First-principles data

At the r2SCAN meta-GGA level, two hcp ruthenium(0001) electrodes joined by 12.3 silicon atoms per square nanometre (stacking from bottom to top, close-packed rows parallel) (remark: an idealized interface; a lower structure may exist) shows an average Bader charge per Si atom in the interlayer of 0.60 e and a min. Si-Ru interatomic distance, d_min of 2.45 Å.

According to r2SCAN meta-GGA, a melt-quenched Ti3SiN4 film of about 10 Å thickness between two fcc Cu(111) crystals (most stable of 3 small sampled cells, bottom-to-top order, close-packed rows aligned, the two electrodes aligned) (remark: a learned potential made the glass) has an average Bader charge per Si atom in the interlayer of 1.85 e, an average Bader charge per Ti atom in the interlayer of 1.86 e and an average Bader charge per N atom in the interlayer of -1.79 e.